Simulation summary

Compound, Space group, Case, Method, Remark, Result
cubic metallic silver (Ag), "Fm3̄m, #225", "cleavage through a sheet of Ge on Ag sites in the (111) plane, 3.42 Ge per nm² or 1 per 4 primitive cells of the plane, neutral cell, cut between atomic planes 2.37 Å apart", r2SCAN meta-GGA, -, tensile stress across the cleavage plane when rigidly opened by 2.2 Å 2.36 GPa
cubic copper (Cu), "Fm3̄m, #225", "cleavage through a sheet of Zn on Cu sites in the (111) plane, 4.52 Zn per nm² or 1 per 4 primitive cells of the plane, neutral cell, cut between atomic planes 2.06 Å apart", r2SCAN meta-GGA, -, tensile stress across the cleavage plane when rigidly opened by 0.25 Å 17.7 GPa; tensile stress across the cleavage plane when rigidly opened by 0.45 Å 20.9 GPa; tensile stress across the cleavage plane when rigidly opened by 0.65 Å 20.0 GPa; tensile stress across the cleavage plane when rigidly opened by 0.9 Å 16.6 GPa; tensile stress across the cleavage plane when rigidly opened by 1.4 Å 9.90 GPa; tensile stress across the cleavage plane when rigidly opened by 2.2 Å 3.70 GPa
cubic carborundum (SiC), "F4̄3m, #216", "cleavage on the (110) plane, cut between atomic planes 1.54 Å apart, with Si and C outermost on both sides", r2SCAN meta-GGA, -, tensile stress across the cleavage plane when rigidly opened by 1.4 Å 30.7 GPa; tensile stress across the cleavage plane when rigidly opened by 1.9 Å 13.9 GPa; tensile stress across the cleavage plane when rigidly opened by 2.6 Å 4.01 GPa; tensile stress across the cleavage plane when rigidly opened by 3.6 Å 0.79 GPa
hexagonal cobalt metal (Co), "P6₃/mmc, #194", "cleavage through a sheet of interstitial H in the (0001) plane, 4.78 H per nm² or 1 per 4 primitive cells of the plane, neutral cell, cut between atomic planes 1.98 Å apart", DFT (PBEsol), -, tensile stress across the cleavage plane when rigidly opened by 2.2 Å 4.86 GPa
Si, Fd-3m, "cleavage through a sheet of As on Si sites in the (111) plane, 1.95 As per nm² or 1 per 4 primitive cells of the plane, neutral cell, cut between atomic planes 2.36 Å apart", r2SCAN meta-GGA, -, tensile stress across the cleavage plane when rigidly opened by 2.2 Å 2.23 GPa
cubic ruthenium monoaluminide (RuAl), "Pm3̄m, #221", "cleavage on the (110) plane, cut between atomic planes 2.11 Å apart, with Ru and Al outermost on both sides", r2SCAN meta-GGA, r2SCAN probably overstates the clean faces' magnetism, tensile stress across the cleavage plane when rigidly opened by 1.05 Å 25.5 GPa; tensile stress across the cleavage plane when rigidly opened by 1.4 Å 17.0 GPa; tensile stress across the cleavage plane when rigidly opened by 1.9 Å 8.94 GPa; tensile stress across the cleavage plane when rigidly opened by 2.6 Å 3.32 GPa; tensile stress across the cleavage plane when rigidly opened by 3.6 Å 0.73 GPa
cubic aluminium (Al), "Fm3̄m, #225", "cleavage on the (111) plane, cut between atomic planes 2.30 Å apart", r2SCAN meta-GGA, -, tensile stress across the cleavage plane when rigidly opened by 1.05 Å 8.85 GPa; tensile stress across the cleavage plane when rigidly opened by 1.4 Å 5.87 GPa; tensile stress across the cleavage plane when rigidly opened by 1.9 Å 3.36 GPa; tensile stress across the cleavage plane when rigidly opened by 2.6 Å 1.57 GPa; tensile stress across the cleavage plane when rigidly opened by 3.6 Å 0.46 GPa
hexagonal elemental ruthenium (Ru), "P6₃/mmc, #194", "cleavage through a sheet of S on Ru sites in the (0001) plane, 3.95 S per nm² or 1 per 4 primitive cells of the plane, neutral cell, cut between atomic planes 2.13 Å apart", r2SCAN meta-GGA, -, tensile stress across the cleavage plane when rigidly opened by 0.25 Å 25.1 GPa; tensile stress across the cleavage plane when rigidly opened by 0.45 Å 29.4 GPa; tensile stress across the cleavage plane when rigidly opened by 0.49 Å 29.5 GPa; tensile stress across the cleavage plane when rigidly opened by 0.65 Å 28.6 GPa; tensile stress across the cleavage plane when rigidly opened by 0.9 Å 24.9 GPa; tensile stress across the cleavage plane when rigidly opened by 1.4 Å 15.8 GPa
hexagonal beryllium (Be), "P6₃/mmc, #194", "cleavage on the (01-12) plane, cut between atomic planes 0.44 Å apart", r2SCAN meta-GGA, -, tensile stress across the cleavage plane when rigidly opened by 0.15 Å 20.5 GPa; tensile stress across the cleavage plane when rigidly opened by 0.3 Å 32.7 GPa; tensile stress across the cleavage plane when rigidly opened by 0.45 Å 38.7 GPa; tensile stress across the cleavage plane when rigidly opened by 0.6 Å 40.4 GPa; tensile stress across the cleavage plane when rigidly opened by 0.8 Å 37.2 GPa; tensile stress across the cleavage plane when rigidly opened by 1.05 Å 25.7 GPa
hexagonal tungsten monocarbide (WC), "P6̄m2, #187", "cleavage on the (0001) plane, WC-type structure, cut between atomic planes 1.42 Å apart, with C outermost on one side and W on the other", r2SCAN meta-GGA, -, tensile stress across the cleavage plane when rigidly opened by 0.15 Å 52.8 GPa; tensile stress across the cleavage plane when rigidly opened by 0.3 Å 83.0 GPa; tensile stress across the cleavage plane when rigidly opened by 0.45 Å 96.6 GPa; tensile stress across the cleavage plane when rigidly opened by 0.55 Å 98.8 GPa; tensile stress across the cleavage plane when rigidly opened by 0.6 Å 98.2 GPa; tensile stress across the cleavage plane when rigidly opened by 0.8 Å 88.7 GPa
cubic titanium(III) nitride (TiN), "Fm3̄m, #225", "cleavage on the (110) plane, cut between atomic planes 1.50 Å apart, with Ti and N outermost on both sides", r2SCAN meta-GGA, r2SCAN probably overstates the clean faces' magnetism, tensile stress across the cleavage plane when rigidly opened by 0.15 Å 26.5 GPa; tensile stress across the cleavage plane when rigidly opened by 0.3 Å 40.7 GPa; tensile stress across the cleavage plane when rigidly opened by 0.45 Å 46.3 GPa; tensile stress across the cleavage plane when rigidly opened by 0.54 Å 47.1 GPa; tensile stress across the cleavage plane when rigidly opened by 0.6 Å 46.8 GPa; tensile stress across the cleavage plane when rigidly opened by 0.8 Å 42.8 GPa